Simulation summary

r²SCAN predicts that ThIn3 [Pm-3m] has an average Th Bader charge of 1.36 e and an average In Bader charge of -0.45 e.
r2SCAN+rVV10 predicts that SnPuRbSe₃ [P2₁/m, No. 11] has an average Rb Bader charge of 0.82 e, an average Pu Bader charge of 1.72 e, an average Sn Bader charge of 0.71 e and an average Se Bader charge of -1.09 e.
r2SCAN+rVV10 predicts that UBa₂Li₂Se₅ [C2/m, No. 12] has an average Li Bader charge of 0.88 e, an average Ba Bader charge of 1.46 e, an average U Bader charge of 1.96 e and an average Se Bader charge of -1.33 e.
r²SCAN predicts that Au₉Mn₂Mg [P4/mmm, No. 123] has an average Mg Bader charge of 1.65 e, an average Mn Bader charge of 1.08 e and an average Au Bader charge of -0.42 e.
r²SCAN predicts that La2ZnSn2 [C2/m] has an average La Bader charge of 1.36 e, an average Zn Bader charge of -0.58 e and an average Sn Bader charge of -1.07 e.
r²SCAN gives Pt₂ScY [P2₁/m, No. 11] an average Y Bader charge of 1.77 e, an average Sc Bader charge of 1.63 e and an average Pt Bader charge of -1.70 e.
r²SCAN predicts that CaAu2Zn [Pnma] has an average Ca Bader charge of 1.45 e, an average Au Bader charge of -0.88 e and an average Zn Bader charge of 0.30 e.
r²SCAN gives NiY₆Si₂S₁₄ [P3, No. 143] an average Y Bader charge of 2.05 e, an average Ni Bader charge of 0.83 e, an average Si Bader charge of 2.72 e and an average S Bader charge of -1.33 e.
r2SCAN+U predicts that BaLaCoO4 [Cm] has an average Ba Bader charge of 1.53 e, an average La Bader charge of 2.11 e, an average Co Bader charge of 1.49 e and an average O Bader charge of -1.28 e.
r²SCAN gives Al₂IrCr₂B₂ [Cmmm, No. 65] an average Cr Bader charge of 0.50 e, an average Ir Bader charge of -2.85 e, an average Al Bader charge of 2.13 e and an average B Bader charge of -1.20 e.
r²SCAN predicts that Al₈ScCa₃ [P3m1, No. 156] has an average Ca Bader charge of 1.25 e, an average Sc Bader charge of 1.38 e and an average Al Bader charge of -0.64 e.
r²SCAN gives RhCoTa₄ [P4/mcc, No. 124] an average Ta Bader charge of 0.72 e, an average Co Bader charge of -1.40 e and an average Rh Bader charge of -1.48 e.
r²SCAN predicts that La₂Ge [Pnma, No. 62] has an average La Bader charge of 0.95 e and an average Ge Bader charge of -1.90 e.
r2SCAN+rVV10 predicts that C₆H₆BrClKNO₃S [P2₁/c, No. 14] has an average K Bader charge of 0.89 e, an average C Bader charge of -0.02 e, an average O Bader charge of -1.35 e, an average N Bader charge of -1.29 e, an average H Bader charge of 0.26 e and an average S Bader charge of 3.16 e.
r²SCAN predicts that Tm₅S₇ [C2/m, No. 12] has an average Tm Bader charge of 1.93 e and an average S Bader charge of -1.38 e.
r²SCAN predicts that Sc4TiGa5 [P4/mmm] has an average Sc Bader charge of 1.37 e, an average Ti Bader charge of 0.99 e and an average Ga Bader charge of -1.29 e.